Simulation summary

Calculations on a Si dangling bond (three Si back bonds) near the interface of ZrO2/SiO2/Si(001) (0.7 Å into the Si from interface 4, the lower (001) face of Si against SiO2, Fermi level at the VBM of Si, against H2 molecules) with DFT-HSE06 (remark: one site in one model; not checked against measurements) yield a formation energy from the H-passivated site (charge +1) of 1.09 eV, a formation energy from the H-passivated site (charge 0) of 1.03 eV and a formation energy from the H-passivated site (charge -1) of 1.82 eV.